the gas-phase dissociative electron attachment e⁻ + MgCl(OMe) → Mg(OMe) + Cl⁻ by B2GP-PLYP-D3(BJ)//ωB97X-D3(BJ) (remark: not checked against measurements) -> thermochemical threshold at 0 K 1.21 eV
SiHF_ad → SiH_ad + F_ad on δ-Ni2Si (100) (Ni-terminated, axes b < a < c) by rev-vdW-DF2 (remark: this method missed its lab check) -> activation barrier relative to the adsorbed reactant 1.35 eV